Compound & Symmetry & Functional & Result \\
\hline
SrCaLu$_{4}$O$_{8}$ & Amm2 & r²SCAN & cell volume per atom 14 Å³ per atom \\
Co$_{2}$Ni$_{2}$Cu$_{3}$ & Imm2 & r²SCAN & electronic DOS in a window of about ±0.2 eV centered on the Fermi energy 0.740 states/eV per atom; spin polarisation in the vicinity of the Fermi level -60.02 %; highest spin magnetic moment among all atomic sites 2.001 Bohr magnetons \\